HSE06 on r²SCAN geometries run on a-InGaZnO4 cooled at a rate of 270 × 10¹² K/s, In atom (bonded to 6 O; 3.65 Å from the defect) at an O vacancy (charge +2; the missing O was bonded to 2 In and 2 Zn; nearest metals Zn at 1.6 Å, Zn at 1.9 Å, In at 2.5 Å, In at 2.6 Å and Ga at 3.0 Å) (remark: such values missed their lab check, which had only other elements; a learned potential made the glass; includes a lasting rearrangement of the glass) finished: ¹¹⁵In quadrupole coupling C_Q (eQV_zz/h) = 181 MHz
HSE06 on r²SCAN geometries run on amorphous In-Ga-Zn oxide (In:Ga:Zn = 10:1:1), In atom (with a share of the trapped electrons; neighbours O at 2.06, 2.14 and 2.19 Å; nearest metal In at 3.07 Å; 3.76 Å from the defect) at interstitial H (charge -1; as a hydroxyl; nearest metals In at 2.6 Å, In at 2.7 Å, In at 2.7 Å, In at 2.8 Å and In at 2.9 Å) (remark: such values missed their lab check, which had only other elements; a learned potential made the glass; it may ionize in a larger cell; metals trap two of the electrons, and in HSE06 such forms are almost never as stable as charge +1) finished: ¹¹⁵In quadrupole coupling C_Q (eQV_zz/h) = -196 MHz, electric field gradient asymmetry parameter = 0.58
HSE06 on r²SCAN geometries run on amorphous In-Zn mixed oxide with a molar In-to-Zn ratio of 5:1, In atom (bonded to 6 O; 3.23 Å from the defect) at interstitial H (charge +1; as a hydroxyl; nearest metals In at 2.6 Å, In at 2.7 Å, In at 2.9 Å, In at 3.0 Å and In at 3.2 Å) (remark: such values missed their lab check, which had only other elements; a learned potential made the glass; the sign means little, as η is near 1) finished: ¹¹⁵In quadrupole coupling C_Q (eQV_zz/h) = 191 MHz
HSE06 on r²SCAN geometries run on amorphous mixed oxide of indium, gallium and zinc in the atomic proportions 3:1:1, In atom (bonded to 5 O and 1 H; to 5 O without the defect; 2.12 Å from the defect) at interstitial H (charge -1; as H on metal; nearest metals In at 1.9 Å, In at 2.1 Å, In at 2.9 Å, In at 3.2 Å and In at 3.7 Å) (remark: such values missed their lab check, which had only other elements; a learned potential made the glass; usually not the lowest form at this charge; includes a lasting rearrangement of the glass) finished: ¹¹⁵In quadrupole coupling C_Q (eQV_zz/h) = 153 MHz
HSE06 on r²SCAN geometries run on In2O3 in the amorphous state, In atom (bonded to 6 O; 3.25 Å from the defect) at interstitial H (charge -1; as H on metal; nearest metals In at 1.9 Å, In at 2.0 Å, In at 2.9 Å, In at 3.0 Å and In at 3.2 Å) (remark: such values missed their lab check, which had only other elements; a learned potential made the glass; usually not the lowest form at this charge) finished: ¹¹⁵In quadrupole coupling C_Q (eQV_zz/h) = -310 MHz
LAK on r²SCAN geometries run on amorphous mixed oxide of indium, gallium and zinc in the atomic proportions 3:1:2, In atom (bonded to 5 O; 3.26 Å from the defect) at interstitial H (charge +1; as a hydroxyl; nearest metals In at 2.6 Å, In at 2.6 Å, In at 2.7 Å, In at 3.1 Å and In at 3.3 Å) (remark: such values missed their lab check, which had only other elements; a learned potential made the glass; the sign means little, as η is near 1) finished: ¹¹⁵In quadrupole coupling C_Q (eQV_zz/h) = -171 MHz
HSE06 on r²SCAN geometries run on amorphous In-Zn mixed oxide with a molar In-to-Zn ratio of 1:3, In atom (bonded to 5 O; 2.57 Å from the defect) at an O vacancy (charge +2; the missing O was bonded to 2 In and 2 Zn; nearest metals Zn at 1.8 Å, Zn at 2.4 Å, In at 2.6 Å, Zn at 2.6 Å and In at 2.7 Å) (remark: such values missed their lab check, which had only other elements; a learned potential made the glass; the sign means little, as η is near 1) finished: ¹¹⁵In quadrupole coupling C_Q (eQV_zz/h) = 126 MHz
r²SCAN run on amorphous In-Ga mixed oxide with a molar In-to-Ga ratio of 1:5, In atom (with a share of the trapped electrons; neighbours O at 2.16, 2.19, 2.48 and 2.56 Å; nearest metal Ga at 2.61 Å; 1.82 Å from the defect) at an O vacancy holding one H (charge -1; as H on metal; the missing O was bonded to 3 Ga; nearest metals Ga at 1.6 Å, In at 1.8 Å, Ga at 2.1 Å, Ga at 3.1 Å and Ga at 3.4 Å) (remark: such values missed their lab check, which had only other elements; a learned potential made the glass; metals trap two of the electrons, and in HSE06 such forms are almost never as stable as charge +1; the sign means little, as η is near 1) finished: ¹¹⁵In quadrupole coupling C_Q (eQV_zz/h) = 296 MHz, electric field gradient asymmetry parameter = 0.91
LAK on r²SCAN geometries run on amorphous mixed oxide of indium, gallium and zinc in the atomic proportions 2:1:2, In atom (bonded to 5 O at 2.09 to 2.18 Å) (the lower in coupling of 2 such), defect-free, melt-quenched sample 3 (remark: such values missed their lab check, which had only other elements; a learned potential made the glass) finished: ¹¹⁵In quadrupole coupling C_Q (eQV_zz/h) = 170 MHz
r²SCAN with semicore states run on amorphous In-Ga-Zn oxide (In:Ga:Zn = 1:2:1), In atom (bonded to 4 O at 1.98 to 2.14 Å), defect-free, quenched sample 2 (remark: such values missed their lab check, which had only other elements; a learned potential made the glass) finished: ¹¹⁵In quadrupole coupling C_Q (eQV_zz/h) = -366 MHz
r²SCAN run on amorphous mixed oxide of indium, gallium and zinc in the atomic proportions 4:2:3, In atom (bonded to 6 O; 2.58 Å from the defect) at an O vacancy holding two H (charge +2; as one H on metal and a hydroxyl; the missing O was bonded to 3 In and 1 Zn; nearest metals In at 2.0 Å, Zn at 2.1 Å, In at 2.3 Å, In at 2.7 Å and Ga at 3.1 Å) (remark: such values missed their lab check, which had only other elements; a learned potential made the glass) finished: ¹¹⁵In quadrupole coupling C_Q (eQV_zz/h) = 274 MHz, electric field gradient asymmetry parameter = 0.42
HSE06 on r²SCAN geometries run on amorphous In-Ga-Zn oxide (In:Ga:Zn = 3:2:1), In atom (bonded to 6 O at 2.12 to 2.28 Å), defect-free, quenched sample 2 (remark: such values missed their lab check, which had only other elements; a learned potential made the glass; the sign means little, as η is near 1) finished: ¹¹⁵In quadrupole coupling C_Q (eQV_zz/h) = 149 MHz
LAK on r²SCAN geometries run on amorphous mixed oxide of indium, gallium and zinc in the atomic proportions 4:1:1, In atom (bonded to 6 O at 2.05 to 2.63 Å), defect-free, melt-quenched sample 2 (remark: such values missed their lab check, which had only other elements; a learned potential made the glass) finished: ¹¹⁵In quadrupole coupling C_Q (eQV_zz/h) = 366 MHz
LAK on r²SCAN geometries run on amorphous In-Ga mixed oxide with a molar In-to-Ga ratio of 2:1, In atom (bonded to 5 O; to 6 O without the defect; 3.67 Å from the defect) at an O vacancy (charge +2; the missing O was bonded to 1 In and 2 Ga; nearest metals Ga at 2.1 Å, In at 2.4 Å, Ga at 2.6 Å, In at 3.3 Å and In at 3.3 Å) (remark: such values missed their lab check, which had only other elements; a learned potential made the glass) finished: ¹¹⁵In quadrupole coupling C_Q (eQV_zz/h) = 301 MHz
LAK on r²SCAN geometries run on amorphous mixed oxide of indium, gallium and zinc in the atomic proportions 5:1:6, In atom (bonded to 5 O at 2.06 to 2.24 Å), defect-free, melt-quenched sample 2 (remark: such values missed their lab check, which had only other elements; a learned potential made the glass) finished: ¹¹⁵In quadrupole coupling C_Q (eQV_zz/h) = -246 MHz
HSE06 on r²SCAN geometries run on amorphous In-Ga mixed oxide with a molar In-to-Ga ratio of 3:1, In atom (bonded to 6 O; 2.76 Å from the defect) at interstitial H (charge +1; as a hydroxyl; nearest metals In at 2.8 Å, Ga at 2.9 Å, In at 2.9 Å, In at 3.1 Å and In at 3.1 Å) (remark: such values missed their lab check, which had only other elements; a learned potential made the glass; includes a lasting rearrangement of the glass) finished: ¹¹⁵In quadrupole coupling C_Q (eQV_zz/h) = -186 MHz